{"compound": "niobium monophosphide", "space_group": "I4_1md", "system": "(110)-oriented surface, 4.7-Å-thick slab", "method": "GGA-PBEsol", "work function Φ [eV]": 4.8}
{"compound": "tungsten mononitride", "system": "(11-20)-oriented film, around 7 angstroms thick, outermost tungsten swapped out for chromium", "method": "GGA-PBE", "density of states N(E) averaged over approximately EF ± 0.2 eV [states/eV per atom]": 0.386, "spin polarisation near the Fermi level [%]": 58.96, "maximum atom-resolved spin moment [μB]": 2.281}
{"compound": "ordered In0.5Ga0.5AlO3", "space_group": "R3", "system": "neutral aluminum antisite on the gallium site, calculated in a cell of 40 atoms", "method": "HSE06@PBE", "computed maximum gap around the Fermi energy [eV]": 5.008, "computed E_LUMO − E_HOMO [eV]": 5.008}
{"compound": "sodium yttrium sulfide", "space_group": "R-3m", "system": "neutral yttrium antisite on the sodium site, calculated in a cell of 28 atoms", "method": "r²SCAN", "average nearest-neighbor outward relaxation at the defect site [Å]": -0.103, "maximum change in position of a host atom [Å]": 0.108}
{"compound": "distrontium titanate", "space_group": "Fmmm", "system": "neutral missing titanium atom, -2% biaxial strain in the (110) plane of the ordered structure, 35-atom supercell", "method": "GGA-PBE", "total magnetic moment per cell [μB]": 4, "maximum atom-resolved spin moment [μB]": 0.532}
{"compound": "tantalum monocarbide", "system": "(001)-oriented film, around 11 angstroms thick, outermost tantalum swapped out for vanadium", "method": "r²SCAN", "work function Φ [eV]": 4.4}
{"compound": "TaIn3", "space_group": "P4/mmm", "method": "PET-OMAD-S (machine-learned potential)", "atomic volume [Å^3/atom]": 21}
{"compound": "PtNiSi2", "space_group": "Pmc21", "system": "(010) surface, 17.6 Å film", "method": "GGA-PBE", "DOS at the Fermi level [states/eV per atom]": 0.499}
{"compound": "VSnS4", "space_group": "C2/m", "method": "PBE+D3(BJ)", "E_form [eV per atom]": -0.6}
{"compound": "B1 magnesia", "system": "fluorine at the oxygen position, x_F = 3.7%", "method": "r²SCAN", "cell parameter a [Å]": 4.224, "average of the 6 shortest interatomic distances from the doping site [Å]": 2.209, "relative change in volume per atom [%]": 2.071}
{"compound": "ordered Ba0.5Ca0.5F2", "space_group": "R-3m", "system": "sodium at the barium position, 1/4 substitution", "method": "GGA-PBE", "energy of substitution [eV]": 6.1}
{"compound": "PtSeTe", "space_group": "P3m1", "system": "bismuth at the tellurium position, 1/9 substitution", "method": "PET-OMat-S (machine-learned potential)", "energy of substitution [eV]": 0.1}
{"compound": "magnesium germanium diarsenide", "space_group": "Pna2_1", "method": "HSE06@PBE", "computed lowest direct band-gap energy E_dir [eV]": 1.516}
{"compound": "HfTa2NbC3", "space_group": "R3m", "method": "GGA-PBE", "density of states N(E) averaged over approximately EF ± 0.4 eV [states/eV per atom]": 0.417}
{"compound": "lutetium(III) sulfide", "space_group": "R-3c", "method": "GGA-PBEsol", "E_form [eV per atom]": -2.0}
{"compound": "ordered W0.5Mo0.5S0.5Se1.5", "space_group": "P3m1", "system": "neutral tungsten antisite on the molybdenum site, calculated in a cell of 24 atoms", "method": "PBE+D3(BJ)", "average nearest-neighbor outward relaxation at the defect site [Å]": 0.001, "maximum change in position of a host atom [Å]": 0.006}
{"compound": "ordered ZnSn0.5Si0.25Ge0.25N2", "space_group": "P1", "method": "r²SCAN", "average electron effective mass [m_0]": 0.18}
{"compound": "Ga2AlAs2Sb", "space_group": "Pmn2_1", "method": "GGA-PBEsol", "cell parameter a [Å]": 4.121, "b-axis lattice constant [Å]": 12.36, "cell parameter along the c axis [Å]": 5.806}
{"compound": "YScInN3", "space_group": "P3m1", "system": "mercury at the indium position, 1/4 substitution", "method": "GGA-PBEsol", "remark": "doubtful", "energy of substitution [eV]": 3.0}
{"compound": "In2PSb", "space_group": "P3m1", "system": "neutral In vacancy (next to 1 P and 3 Sb), 36-atom cell, from the pure elements", "method": "PET-OMat-S (machine-learned potential)", "defect formation energy [eV]": 1.8}
{"compound": "Si2CGe", "space_group": "P-4m2", "system": "neutral missing germanium atom, 32-atom supercell, referenced to the pure elements", "method": "GGA-PBE", "remark": "doubtful: it includes the strain energy of another functional's geometry", "defect formation energy [eV]": -2.3}
{"compound": "MoSeTe", "space_group": "Pm", "method": "optB88-vdW", "density of states N(E) averaged over approximately EF ± 0.4 eV [states/eV per atom]": 0.349}
{"compound": "ordered ZrSi0.5Ge0.5", "space_group": "Pmn2_1", "system": "(010)-oriented surface, 7.0-Å-thick slab", "method": "SevenNet-0 (machine-learned potential)", "surface energy γ [J m⁻²]": 1.9}
{"compound": "Ag4TiS4", "space_group": "I-42m", "method": "GGA-PBEsol", "C13 [GPa]": 45.64, "C33 [GPa]": 56.46, "C44 [GPa]": 6.21, "Poisson's ratio νH in the Hill approximation": 0.390, "longitudinal sound velocity vl (polycrystalline) [km/s]": 3.755, "transverse acoustic velocity vT in polycrystalline form [km/s]": 1.598}